First-principles data

| crystal | case | method | remark | energy relative to the wurtzite film [meV per formula unit] |
|---|---|---|---|---|
| (Ca, Hf) co-doped layered hexagonal GaN with 16.7% Ca and 16.7% Hf on the cation sites, layers held flat | εxx = εyy = 0% referred to the wurtzite phase's (0001) plane, one SQS realization, Ga32Ca8Hf8N48 | GGA-PBEsol | not checked against measurements | 311.6 |
| layered hexagonal phase of AlN with an yttrium cation fraction of 33.3%, constrained to stay flat | εxx = εyy = +1% referred to the wurtzite phase's (0001) plane, one SQS realization, Al32Y16N48 | LDA | not checked against measurements | 251.6 |